CuAu2Ag6Sn3 [C2/m]
functional: DFT-LDA
remark: doubtful: it includes the strain energy of another functional's geometry
energy of mixing from AuAg2Sn and CuAg2Sn in the P4/mmm structure: 5.062 meV/atom